First-principles data

At the DFT-PBEsol level, NiPd$_{2}$Mn$_{2}$Co$_{3}$ (No. 115) shows a net magnetization of 1.56 Bohr magnetons per atom.
At the DFT-r2SCAN level, TaNi$_{2}$LuO$_{6}$ (No. 146) shows an incompressibility of 180 GPa.
At the HSE06+D3(BJ) level, C$_{8}$H$_{18}$P$_{2}$O$_{4}$ (No. 12) (remark: doubtful: it includes the strain energy of another functional's geometry) shows a formation energy from the elements of -0.39 eV per atom.
At the rSCAN level, Mn$_{3}$B$_{4}$ (No. 71) shows a net magnetization of 1.01 Bohr magnetons per atom.
According to DFT-r2SCAN, FeSbP (No. 31) has a density of states within about 0.2 eV of the Fermi energy of 0.194 states/eV per atom, a G$_{VRH}$ of 109.4 GPa, a VRH Young's modulus of 260.8 GPa, a Poisson's ratio (Hill) of 0.192, a longitudinal acoustic velocity (polycrystalline average) of 6.330 km s⁻¹ and a transverse elastic wave velocity in the polycrystal of 3.908 km s⁻¹.
According to DFT (LDA), orthorhombic cesium zinc silicide (Cs2ZnSi) (Cmcm) ((001) plane strained biaxially by -3%, remaining dimensions unchanged) has a computed E$_{g}$ of 0.59 eV.
At the DFT-HSE06 level, AlLaTeSe (No. 6) (uniaxial strain ∥ [010]: -0.75%) shows a volume per atom of 27.0 Å3/atom.
At the DFT (LDA) level, MnTa$_{2}$Se$_{4}$ (No. 12) (spiral order, spins rotating in 120° steps) shows a computed E$_{g}$ of 0.00 eV.